Q: What does r²SCAN give for Co₇Si₁₆Bi in Fm-3m?
A: The ΔH_f is -0.17 eV per atom.

Q: What does r²SCANh give for Ca₃₂Ti₇SnN₃₂ in P1?
A: The ΔH_f is -1.29 eV per atom.

Task: estimate the r²SCAN result for Lu₂MgSe₄ in Pnma.
Answer: ΔH_f -1.85 eV per atom

Q: What does r²SCAN+rVV10 give for Sc2Ge2O7 in Fd-3m?
A: The ΔH_f is -2.85 eV per atom.

Q: What does r²SCAN give for cubic LaAlO₃?
A: The ΔH_f is -3.61 eV per atom.
As measured, LaAlO3 (perovskite, R-3c) has a formation enthalpy of -1801.6 kJ/mol (298 K).

Task: estimate the HSE06 result for In3AlN4 in Cm.
Answer: ΔH_f -0.26 eV per atom

Task: estimate the r²SCAN result for Zr₁₅RuSi₁₆ in C2.
Answer: ΔH_f -0.90 eV per atom

Q: What does r²SCAN+rVV10 give for CsHoS₂ in R-3m?
A: The ΔH_f is -2.17 eV per atom.

Task: estimate the r²SCAN result for Ir₂Si₃ in P6₃/mmc.
Answer: ΔH_f -0.57 eV per atom

Task: estimate the r²SCAN+rVV10 result for DyCoB in P4/nmm.
Answer: ΔH_f -0.48 eV per atom

Task: estimate the r²SCAN+rVV10 result for CuC2O2N4H in P212121.
Answer: ΔH_f 0.00 eV per atom

Q: What does r²SCAN give for Cs₂₄Pr₈Sb₁₅O₄₅(BO₃) in P3m1?
A: The ΔH_f is -2.12 eV per atom.

Q: What does r²SCAN give for LaPa₁₅N₁₆ in Im-3m?
A: The ΔH_f is -1.77 eV per atom.

Q: What does revTPSS give for Ni7B3 in P63mc?
A: The ΔH_f is -0.29 eV per atom.

Q: What does r²SCAN give for Ti₅Al₂Sn in I4/mmm?
A: The ΔH_f is -0.38 eV per atom.

Q: What does r²SCAN give for ScBC in P63/mmc?
A: The ΔH_f is -0.66 eV per atom.

Q: What does r²SCAN give for AgO in P2₁/c?
A: The ΔH_f is -0.16 eV per atom.
Measurements on it find a formation enthalpy of -5.8 kcal/mol for Ag2O2 (298 K).

Q: What does r²SCAN give for Tl2P2S6 in Immm?
A: The ΔH_f is -0.42 eV per atom.

Task: estimate the r²SCAN result for Co₁₄Pt in P4₂/mnm.
Answer: ΔH_f 0.07 eV per atom

Q: What does r²SCAN+rVV10 give for Tl₂SnAs₂O₆ in P-3m1?
A: The ΔH_f is -1.37 eV per atom.

Task: estimate the r²SCANh result for CdZn15Ti16O48 in R3.
Answer: ΔH_f -2.65 eV per atom

Task: estimate the HSE06 result for half-Heusler LiZnAs in F-43m.
Answer: ΔH_f -0.62 eV per atom

Q: What does r²SCAN+rVV10 give for BaGa₂O₄ in P6₃22?
A: The ΔH_f is -2.46 eV per atom.

Q: What does r²SCAN+rVV10 give for Sc₂(CN₂)₃ in R-3c?
A: The ΔH_f is -0.89 eV per atom.

Task: estimate the r²SCAN+U result for Cu₁₅Mg₈MnO₃₂ in C2/m.
Answer: ΔH_f -1.30 eV per atom

Task: estimate the r²SCAN result for CaMn₄Al₈ in I4/mmm.
Answer: ΔH_f -0.29 eV per atom

Task: estimate the r²SCAN+U result for Al₂VO₅ in Cmcm.
Answer: ΔH_f -3.01 eV per atom

Task: estimate the r²SCAN result for smirnite (Bi₂O₂(TeO₃)).
Answer: ΔH_f -1.27 eV per atom

Q: What does r²SCAN+D4 give for TaSe₃ in P2₁/m?
A: The ΔH_f is -0.76 eV per atom.

Q: What does r²SCAN give for CuIn₅Se₄S₄ in P-42m?
A: The ΔH_f is -0.68 eV per atom.

Q: What does r²SCAN give for Cs₂CdBr₄ in Pnma?
A: The ΔH_f is -1.65 eV per atom.

Task: estimate the r²SCAN+rVV10 result for Cd(SH)Br in Pmn21.
Answer: ΔH_f -0.67 eV per atom